Computed values

Within transition-state theory on ωB97M-V//r2SCAN+rVV10, the reaction O-H* + HfCp2Cl2 → O-Hf(C5H5)Cl2* + CpH (HfCp2Cl2 = dichlorobis(cyclopentadienyl)hafnium) on methylated amorphous SiO2 (a model of SiOCH), with 2.8 Si-CH3 and 1.4 OH per nm² (1.45 nm² cell, gas at 10 Pa) (remark: r2SCAN+rVV10 missed its lab check on sticking probabilities; a lower path may exist; one patch of a glass that a learned potential made; the slab may have a lower form; with estimated vibrations) is found to have a log10 of the net rate per site in s⁻¹, ignoring competing reactions (150 °C) of -7.8, a log10 of the net rate per site in s⁻¹, ignoring competing reactions (250 °C) of -6.8, a log10 of the net rate per site in s⁻¹, ignoring competing reactions (350 °C) of -6.2 and a log10 of the net rate per site in s⁻¹, ignoring competing reactions (450 °C) of -5.7. Interstitial Ga in InGaZnO4 [P2/m] (Ga and Zn ordered in rows, charge +3, atom: Ga with 5 O at 1.86 to 2.05 Å and 1 Zn at 2.61 Å, part of the defect) was studied in DFT-r2SCAN (remark: metastable, as the same atoms form a lower defect), where its Bader charge of Ga (ground state) equals 1.92 e and its change in the Bader charge of Ga (from the perfect crystal) equals -0.01 e.